Simulation summary

With B3LYP-D4/C-PCM with 12 explicit outer waters, we obtain for [VO2(C2H4O2)(H2O)3]+ (solvent: water) (octahedral, singlet, ligand bound by 1 carboxyl O, protonated at carboxyl O; ligand, in any protonation state: acetate) a mean vanadium–carboxyl oxygen bond length of 2.583 Å, a V–oxo bond length (avg.) of 1.620 Å, a mean V–O(water) bond distance of 2.028 Å, a number of hydrogen bonds accepted from the solute by outer-shell water molecules of 6 and a H-bond count with outer waters (solute as acceptor) of 3.
With B3LYP-D4/C-PCM with 12 explicit outer waters, we obtain for [VO2(C2O4)(H2O)]⁻ dissolved in water (trigonal bipyramidal, singlet, ligand bound by 2 carboxyl O; ligand, in any protonation state: oxalate) a mean vanadium–carboxyl oxygen bond length of 2.003 Å, a V–oxo bond length (avg.) of 1.620 Å, a mean V–O(water) bond distance of 1.989 Å, a number of hydrogen bonds accepted from the solute by outer-shell water molecules of 2 and a H-bond count with outer waters (solute as acceptor) of 8.